Simulation summary

NiSnBi, (11-20) film, about 8 Å thick (on the ordered crystal's own axes), with In for the outermost Sn by DFT (PBEsol) -> workfunction 4.4 eV
Al3InSr2Zn4 (#115), neutral native Sr interstitial, supercell size: 30 atoms, reference: pure elements by HSE06 hybrid DFT (remark: doubtful: it includes the strain energy of another functional's geometry) -> E_form 3.6 eV
SrPt2ZnGe (I-4m2) by PET-OMAD-S (machine-learned potential) -> bulk modulus B 105 GPa
WSSe (Pnnm), sheet, 1 layer by r2SCAN+D3(BJ) -> mean NN distance 2.445 angstrom, thickness t measured between outermost atomic centres 3.434 angstrom, unit cell dimension a 3.236 angstrom, lattice parameter b 5.593 angstrom
Hf2S8SnZr (#6) by TM -> hole effective mass m_h* harmonically averaged over directions 0.871 m0
AgO2Rb5S (#123) by LAK (remark: doubtful: it includes the strain energy of another functional's geometry) -> heat of formation -1.2 eV/atom
Cr4BiSe8 (R-3m), neutral Cr vacancy (site 1 of 2), 26-atom cell, from the pure elements by DFT (PBEsol) -> E_form 0.2 eV
AlGa3Ge4Se4 (#6) by DD-RSH-CAM -> calculated bandgap 1.4 eV
LaMoO4 (C2/c), (010) surface, 17.2 Å film by DFT (PBEsol) -> workfunction 3.4 eV
LiLuTe2 (P-3m1), (11-20) surface, 8.4 Å film by DFT-LDA (remark: doubtful: it includes the strain energy of another functional's geometry) -> specific surface energy 0.7 J m-2
FeLiPtTi (#216), (110) slab, slab thickness = 8.3 Å by r2SCAN+rVV10 (remark: doubtful) -> magnetic moment 0.4 μ_B/atom
Al6Ni5Pt (#65), (010) slab, slab thickness = 12.3 Å by HSE06 hybrid DFT -> calculated bandgap 0.0 eV
Ir3Rh3Co10 (C2) by SOGGA (remark: doubtful: it includes the strain energy of another functional's geometry) -> heat of formation 0.1 eV/atom
S5SeZn6 (#8), neutral vacancy on the S sublattice (site 1 of 5), cell size N_atoms = 36 by vdW-DF2 -> calculated maximum gap around the Fermi energy 1.286 eV, calculated ε(lowest unoccupied) − ε(highest occupied) 1.286 eV
Co4FeIr2 (#38) by r2SCAN meta-GGA -> volume per atom 12 Å^3/atom
As2Ga3InP2 (#8) by HSE06 hybrid DFT -> ρ 4.870 g/cm3, mean NN distance 2.421 angstrom, unit cell dimension a 13.19 angstrom, lattice parameter b 7.987 angstrom, lattice parameter c 9.564 angstrom, lattice angle β of the conventional cell 133.5 °
AlMgRh2 (#123), (110) slab, slab thickness = 10.6 Å by HSE06 hybrid DFT -> calculated bandgap 0.0 eV
Pt3Se5Te (#146), freestanding sheet, 1-layer slab by HSE06+D3(BJ) -> calculated minimum direct band gap 1.931 eV
AgSc5Se8 (#216) by r2SCAN meta-GGA -> hole effective mass m_h* harmonically averaged over directions 0.680 m0
EuIn4 (C2/m), (100) surface, 11.1 Å film by r2SCAN meta-GGA -> magnetic moment 1.4 μ_B/atom
cubic Hf3N4 (I-43d), Mn substituting for Hf, 16.7% Mn by DFT (PBEsol) -> total spin magnetic moment of the cell 3 μB, highest spin moment of any atom 2.394 μB
Au3Sn2 (#43), (100) slab, slab thickness = 8.6 Å by DFT (PBEsol) -> density of electronic states g(E) within roughly 0.2 eV on either side of the Fermi level 0.350 states/eV per atom
Ge2PbSiSn4 (#8) by DFT (PBEsol) -> ρ 5.837 g/cm3, mean NN distance 2.643 angstrom, average distance between Si and its 4 nearest neighbours 2.668 angstrom, average distance between Pb and its 4 nearest neighbours 2.747 angstrom
Hf2S3Se3Ta (#146), freestanding sheet, 1-layer slab by r2SCAN+rVV10 -> density of electronic states g(E) within roughly 0.2 eV on either side of the Fermi level 0.433 states/eV per atom
F2NpO2 (#166), freestanding sheet, thickness of 2 layers by rev-vdW-DF2 -> cleavage energy E_cl 0.2 J m-2
K2Hg2SO3Cl4 (P21/m), neutral O vacancy (2-fold site), 24-atom cell by DD-r2SCANH -> calculated maximum gap around the Fermi energy 3.765 eV, calculated ε(lowest unoccupied) − ε(highest occupied) 3.765 eV
Nb2SnTe6 (#12) by HSE06 hybrid DFT (remark: doubtful: it includes the strain energy of another functional's geometry) -> heat of formation -0.4 eV/atom
AsIn3S3 (#8), (010) slab, slab thickness = 4.0 Å by HSE03 (remark: doubtful) -> electron affinity (EA) 4.1 eV
Mg2AgAlTe4 (I-42m), Cd substituting for Al, 1 in 5 by r2SCAN+rVV10 -> calculated maximum gap around the Fermi energy 2.219 eV, calculated ε(lowest unoccupied) − ε(highest occupied) 0.000 eV
BaGeIrSn (#129) by HSE06 hybrid DFT (remark: doubtful: it includes the strain energy of another functional's geometry) -> heat of formation -0.6 eV/atom
Co2CrZn2 (#139), neutral vacancy on the Cr sublattice, cell size N_atoms = 25 by r2SCAN+rVV10 -> density of electronic states g(E) within roughly 0.4 eV on either side of the Fermi level 0.758 states/eV per atom
Ti5Zr (#189), (10-10) slab, slab thickness = 4.4 Å by DFT (PBEsol) -> specific surface energy 2.1 J m-2